Q: What does PBEsol on r2SCAN+rVV10 geometries give for aluminum- and fluorine-doped TiO2 anatase (2 Al in place of titanium and 2 F in place of oxygen in 8 formula units) (space group P2221, fully optimized lattice, most stable atomic arrangement found, axes referred to ideal anatase with a ≤ b) (remark: not checked against measurements)?
A: The average titanium Born charge along a is 6.39 e, the mean Born charge of titanium in the b direction is 6.39 e, the mean Born effective charge Z*cc of Ti is 4.53 e, the average aluminum Born charge along a is 2.79 e, the mean Born charge of aluminum in the b direction is 2.79 e and the mean Born effective charge Z*cc of Al is 4.19 e.

Task: estimate the PBEsol on r2SCAN+rVV10 geometries result for perovskite SrTiO3 with 2 substitutional Ta_Ti and 1 V_Sr in 8 formula units (most stable configuration found, fully relaxed, P2 symmetry, pseudocubic a ≤ b ≤ c) (remark: not checked against measurements).
Answer: average titanium Born charge along a 7.13 e, mean Born charge of titanium in the b direction 7.17 e, mean Born effective charge Z*cc of Ti 6.52 e, average oxygen Born charge along a -3.17 e, mean Born charge of oxygen in the b direction -3.21 e and mean Born effective charge Z*cc of O -3.05 e